{"formula": "TaNbAl₆", "sg": "Cmmm", "case": "W_Nb center, under -0.75% of biaxial strain in the (010) plane ({001} on the underlying tetragonal axes), 1 in 4", "xc": "optB88-vdW", "remark": "doubtful: it includes the strain energy of another functional's geometry", "substitution energy E_sub [eV]": 1.12}
{"formula": "Hf₄CN₂", "sg": "I4̄m2", "case": "Zr_Hf center (4-fold site), 1 in 20", "xc": "MACE-MPA-0 (machine-learned potential)", "substitution energy E_sub [eV]": 0.06}
{"formula": "cubic perovskite KZnF₃", "case": "Cd_Zn center, 1 in 8", "xc": "vdW-DF-cx", "remark": "doubtful: it includes the strain energy of another functional's geometry", "substitution energy E_sub [eV]": 1.15}
{"formula": "PaSO", "sg": "F4̄3m", "case": "As_S center, 1 in 8", "xc": "PET-OMat-S (machine-learned potential)", "substitution energy E_sub [eV]": 1.84}
{"formula": "RbAgF₃", "sg": "I4/mcm", "case": "Cs_Rb center, 1 in 6", "xc": "PET-OMat-S (machine-learned potential)", "substitution energy E_sub [eV]": -0.03}
{"formula": "Ti4Co4SbAs3", "sg": "P-43m", "case": "Nb substituting for Ti (site 1 of 2), 1 in 8", "xc": "DFT-r2SCAN", "substitution energy E_sub [eV]": 1.46}
{"formula": "Th₄AsP₃", "sg": "Im3̄m", "case": "Ge_As center, 1 in 4", "xc": "PET-MAD-S 1.6 (machine-learned potential)", "substitution energy E_sub [eV]": 1.10}
{"formula": "half-Heusler TaRuSb", "case": "Ir_Ru center, 1 in 8", "xc": "DFT-r2SCAN", "remark": "doubtful: it includes the strain energy of another functional's geometry", "substitution energy E_sub [eV]": 0.29}
{"formula": "ZnO", "sg": "F-43m", "case": "Hg substituting for Zn, 1 in 16", "xc": "DFT-PBE", "substitution energy E_sub [eV]": 2.79}
{"formula": "WSSe", "case": "P_S center in a sheet, 1 in 12", "xc": "DFT-r2SCAN", "remark": "doubtful: it includes the strain energy of another functional's geometry", "substitution energy E_sub [eV]": 2.03}
{"formula": "W₂ReO₉", "sg": "Cmmm", "case": "N_O center (site 1 of 4), 1 in 18", "xc": "DFT-PBEsol", "substitution energy E_sub [eV]": 2.94}
{"formula": "TaSiC₂", "sg": "P3m1", "case": "P_C center (next to 1 Si and 3 Ta), 1 in 16", "xc": "DFT-PBEsol", "substitution energy E_sub [eV]": 0.68}
{"formula": "InGa₂As₂Sb", "sg": "P3m1", "case": "Te_Sb center, 1 in 4", "xc": "DFT-PBE", "remark": "doubtful: it includes the strain energy of another functional's geometry", "substitution energy E_sub [eV]": 0.05}
{"formula": "Pd₂Se₃S", "sg": "P2₁", "case": "Te_S center, 1 in 4", "xc": "PET-OMat-S (machine-learned potential)", "remark": "doubtful: it includes the strain energy of another functional's geometry", "substitution energy E_sub [eV]": 0.02}
{"formula": "pyrite-type PdSe₂", "case": "I_Se center, 1 in 16", "xc": "SCAN", "remark": "doubtful: it includes the strain energy of another functional's geometry", "substitution energy E_sub [eV]": 0.76}
{"formula": "Ta₆SnPb", "sg": "Pm3̄", "case": "In_Pb center, 1 in 4", "xc": "PET-MAD-S 1.6 (machine-learned potential)", "substitution energy E_sub [eV]": -0.63}
{"formula": "Zn5S2Se2Te", "sg": "Imm2", "case": "P substituting for Se (site 2 of 2), 1 in 6", "xc": "PBE+D3", "remark": "doubtful: it includes the strain energy of another functional's geometry", "substitution energy E_sub [eV]": 1.73}
{"formula": "TiO₂", "sg": "Fd3̄m", "case": "Ga_Ti center, 1 in 8", "xc": "SevenNet-l3i5 (machine-learned potential)", "substitution energy E_sub [eV]": 4.92}
{"formula": "InGaSSe", "sg": "P3m1", "case": "Br_S center (next to 3 In), 1 in 8", "xc": "RPBE+D3", "remark": "doubtful: it includes the strain energy of another functional's geometry", "substitution energy E_sub [eV]": 0.85}
{"formula": "SnSi₄C₅", "sg": "P3m1", "case": "Sc_Sn center, 1 in 4", "xc": "DFT-PBEsol", "substitution energy E_sub [eV]": -1.18}
{"formula": "MgRh₂O₄", "sg": "I4₁/amd", "case": "Cr_Rh center, 1 in 8", "xc": "DFT-PBEsol", "substitution energy E_sub [eV]": -3.28}
{"formula": "Mo₂SeTe₃", "sg": "P3m1", "case": "Br_Te center (site 1 of 3), 1 in 12", "xc": "PET-OMat-S (machine-learned potential)", "remark": "doubtful: it includes the strain energy of another functional's geometry", "substitution energy E_sub [eV]": 0.30}
{"formula": "TaNbN2", "sg": "P-6", "case": "P substituting for N (next to 2 Nb and 3 Ta), 1 in 18", "xc": "DFT-PBE", "remark": "doubtful: it includes the strain energy of another functional's geometry", "substitution energy E_sub [eV]": 3.82}
{"formula": "Ga₃AsSb₂", "sg": "Pm", "case": "Ge_Ga center (site 3 of 6), 1 in 12", "xc": "DFT-r2SCAN", "remark": "doubtful: it includes the strain energy of another functional's geometry", "substitution energy E_sub [eV]": 1.04}
{"formula": "beta-BiI", "sg": "C2/m", "case": "Te substituting for I (site 2 of 2), 1 in 12", "xc": "r2SCAN+D3(BJ)", "substitution energy E_sub [eV]": 1.20}
{"formula": "rhombohedral Sb", "sg": "R3̄m", "case": "Si_Sb center, 1 in 32", "xc": "DFT-PBEsol", "substitution energy E_sub [eV]": 0.64}
{"formula": "Cd₂SSe", "sg": "P3m1", "case": "Ga_Cd center (next to 1 S and 3 Se), 1 in 18", "xc": "DFT-PBEsol", "substitution energy E_sub [eV]": 0.57}
{"formula": "YSc₂N₃", "sg": "I4/mmm", "case": "O_N center (next to 5 Sc and 1 Y), 1 in 15", "xc": "DFT-r2SCAN", "substitution energy E_sub [eV]": -3.05}
{"formula": "Ba2AlTaO6", "sg": "P4/mmm", "case": "Cd substituting for Al, 1 in 4", "xc": "r2SCAN+D3(BJ)", "remark": "doubtful: it includes the strain energy of another functional's geometry", "substitution energy E_sub [eV]": 5.74}
{"formula": "Ti₂CdPb", "sg": "Pmmm", "case": "In_Cd center, 1 in 8", "xc": "DFT-r2SCAN", "remark": "doubtful: it includes the strain energy of another functional's geometry", "substitution energy E_sub [eV]": -0.37}
{"formula": "A15 V₃Ir", "sg": "Pm3̄n", "case": "Mn_Ir center, 1 in 8", "xc": "DFT (LDA)", "substitution energy E_sub [eV]": 1.15}
{"formula": "Se", "sg": "C2", "case": "Sb_Se center (site 2 of 2), under +2% of biaxial strain in the (11-20) plane, 1 in 24", "xc": "DFT-PBEsol", "substitution energy E_sub [eV]": -0.12}